DFT results

Compound, Symmetry, System, Theory, Remark, Result
Mo1 Ru3, No. 156, under uniaxial strain of +1% in the [0001] direction, PET-OMAD-S (machine-learned potential), -, energy relative to the unstrained structure 1.740 meV per atom; uniaxial stress σ (positive in tension) 4.129 GPa
Pd2CoNiO4, P2/m, -4.5% uniaxial strain along [001], DFT-PBEsol, doubtful, energy relative to the unstrained structure 21.62 meV per atom
ordered Sn0.5Si0.5O2, No. 65, "biaxial ε∥ = +1.2%, (010) plane", rigid-ion Morse (force field), -, energy relative to the unstrained structure 6.087 meV per atom; average in-plane stress (σxx + σyy)/2 (tensile > 0) 7.834 GPa
WMoO6, P4mm, "+2.4% biaxial strain in the (001) plane, other dimensions held", PET-OMat-S (machine-learned potential), -, energy relative to the unstrained structure 24.34 meV per atom; average in-plane stress (σxx + σyy)/2 (tensile > 0) 10.88 GPa
ordered BaZr0.5Ti0.5O3, No. 25, "biaxial ε∥ = +2%, (001) plane", DFT-PBE, -, energy relative to the unstrained structure 9.792 meV per atom; average in-plane stress (σxx + σyy)/2 (tensile > 0) 5.525 GPa
silica, No. 141, "biaxial ε∥ = +3%, (100) plane", non-SCC DFTB (tight binding), -, energy relative to the unstrained structure 24.69 meV per atom; average in-plane stress (σxx + σyy)/2 (tensile > 0) 15.23 GPa
ordered In0.25Ga0.75As0.75Sb0.25, No. 8, under uniaxial strain of +4.5% in the [001] direction, PBE+D3, -, energy relative to the unstrained structure 13.22 meV per atom; uniaxial stress σ (positive in tension) 3.622 GPa
Co2 Cu2 Ni1, No. 44, "biaxial ε∥ = +1%, (010) plane", MACE-MPA-0 (machine-learned potential), -, energy relative to the unstrained structure 1.633 meV per atom; average in-plane stress (σxx + σyy)/2 (tensile > 0) 2.245 GPa
titanium dioxide, No. 152, under uniaxial strain of +1.5% in the [0001] direction, SCAN, doubtful: it includes the strain energy of another functional's geometry, energy relative to the unstrained structure 1.394 meV per atom
Cs1 Sb2 Se4, No. 2, "biaxial ε∥ = +2%, (001) plane", MACE-MPA-0+D3(BJ) (machine-learned potential), -, energy relative to the unstrained structure 2.268 meV per atom; average in-plane stress (σxx + σyy)/2 (tensile > 0) 0.569 GPa
willemite-II silicon nitride, -, "biaxial ε∥ = -1%, (001) plane", GFN1-xTB (tight binding), -, energy relative to the unstrained structure 1.953 meV per atom; average in-plane stress (σxx + σyy)/2 (tensile > 0) -3.001 GPa
ordered Hf0.6Zr0.4C, No. 166, under +5.4% shear between [0001] and [1-100], PET-OMat-S (machine-learned potential), -, energy relative to the unstrained structure 20.75 meV per atom; shear stress 9.859 GPa
wurtzite beryllium selenide, -, "biaxial ε∥ = +1.5%, (0001) plane", DFT-PBE, -, energy relative to the unstrained structure 7.326 meV per atom; average in-plane stress (σxx + σyy)/2 (tensile > 0) 4.330 GPa
Ge1 Pd1 Pt1 Si1, No. 6, under uniaxial strain of -1% in the [100] direction, PET-OMat-S (machine-learned potential), -, energy relative to the unstrained structure 0.413 meV per atom; uniaxial stress σ (positive in tension) -0.808 GPa
Co1 Ni2 Si6, No. 164, "+2.4% [0001] uniaxial strain, lateral dimensions fixed", GFN1-xTB (tight binding), -, energy relative to the unstrained structure 4.367 meV per atom; uniaxial stress σ (positive in tension) 3.394 GPa
SnSiS2Se2, C2, +4.5% biaxial strain in the (001) plane, DFT-PBEsol, -, energy relative to the unstrained structure 11.41 meV per atom; average in-plane stress (σxx + σyy)/2 (tensile > 0) 1.475 GPa
rhombohedral germanium telluride, -, "biaxial ε∥ = +1.5%, (0001) plane", PET-OMAD-S (machine-learned potential), -, energy relative to the unstrained structure 2.627 meV per atom; average in-plane stress (σxx + σyy)/2 (tensile > 0) 1.067 GPa
ordered Hg0.5Zn0.5S, No. 186, under uniaxial strain of +2.4% in the [11-20] direction, Stillinger-Weber (force field), -, energy relative to the unstrained structure 3.400 meV per atom; uniaxial stress σ (positive in tension) 2.050 GPa
2H-silicon carbide, -, "biaxial ε∥ = -0.75%, (0001) plane", DFT-PBE, -, energy relative to the unstrained structure 2.276 meV per atom; average in-plane stress (σxx + σyy)/2 (tensile > 0) -4.533 GPa
ordered In0.125Ga0.5Al0.375Sb, No. 160, "biaxial ε∥ = +2.4%, (10-10) plane", DFT-PBEsol, -, energy relative to the unstrained structure 9.924 meV per atom; average in-plane stress (σxx + σyy)/2 (tensile > 0) 2.213 GPa
Co4 Fe1 Pt3, No. 139, "biaxial ε∥ = +3%, (001) plane", AM05, doubtful: it includes the strain energy of another functional's geometry, energy relative to the unstrained structure 21.44 meV per atom
ordered Mg0.5Cd0.5SnO3, No. 146, under +5.4% shear between [11-20] and [0001], DFT-PBE, -, energy relative to the unstrained structure 4.915 meV per atom; shear stress 2.272 GPa
rhombohedral barium titanate, No. 160, "biaxial ε∥ = -1.6%, (0001) plane", DFT (LDA), -, energy relative to the unstrained structure 8.162 meV per atom; average in-plane stress (σxx + σyy)/2 (tensile > 0) -6.960 GPa
C2 Nb1 Si1, No. 156, "(0001) biaxial strain, ε∥ = -2.4%, ε⊥ = 0", PET-OMat-S (machine-learned potential), -, energy relative to the unstrained structure 19.61 meV per atom; average in-plane stress (σxx + σyy)/2 (tensile > 0) -10.91 GPa
Mo1 Re1 S2 Te2, -, "two-dimensional crystal, +2.4% uniaxial strain along the shortest lattice vector", PET-OMAD-S (machine-learned potential), -, "energy relative to the unstrained structure 4.369 meV per atom; in-plane uniaxial stress (+ tensile, − compressive) 1.855 N/m"
anhydrite (calcium sulfate), -, "+1.6% [100] uniaxial strain, lateral dimensions fixed", DFT-r2SCAN, -, energy relative to the unstrained structure 0.928 meV per atom; uniaxial stress σ (positive in tension) 2.057 GPa
In2Ga2Sb3P, R3m, +4.5% uniaxial strain along [11-20], DFT (LDA), doubtful: it includes the strain energy of another functional's geometry, energy relative to the unstrained structure 19.79 meV per atom
C1 Li1, No. 71, "biaxial ε∥ = +1.2%, (001) plane", CHGNet 0.3.0+D3(BJ) (machine-learned potential), -, energy relative to the unstrained structure 1.055 meV per atom; average in-plane stress (σxx + σyy)/2 (tensile > 0) 1.232 GPa
Ba2 La1 O6 Ru1, No. 2, under uniaxial strain of -1% in the [100] direction, SevenNet-0 (machine-learned potential), -, energy relative to the unstrained structure 0.436 meV per atom; uniaxial stress σ (positive in tension) -0.883 GPa
beta-gallium selenide, No. 194, "(0001) biaxial strain, ε∥ = +2.4%, ε⊥ = 0", r2SCAN+D3(BJ), -, energy relative to the unstrained structure 10.16 meV per atom; average in-plane stress (σxx + σyy)/2 (tensile > 0) 2.839 GPa
N5 Nb3, No. 63, under uniaxial strain of +1.2% in the [100] direction, CHGNet 0.3.0 (machine-learned potential), -, energy relative to the unstrained structure 0.958 meV per atom; uniaxial stress σ (positive in tension) 1.875 GPa
monoclinic Cr3Se4, -, under uniaxial strain of -1% in the [010] direction, MACE-MPA-0 (machine-learned potential), -, energy relative to the unstrained structure 0.577 meV per atom; uniaxial stress σ (positive in tension) -0.921 GPa